Computed values

optB88-vdW predicts that Mo$_2$PtPd$_3$ (space group Pmm2) has a formation energy from the elements of -0.19 eV atom⁻¹.